We ran r²SCAN on a Ge dangling bond (backed by three O) with added H near the interface of GeO2 on Ge(001) (3.6 Å into the amorphous GeO2 from interface 2) (remark: one site in one model; shallow levels aren't counted; a lower structure may be missing) and found that its stable charge across the gap of Ge is 0.00 e.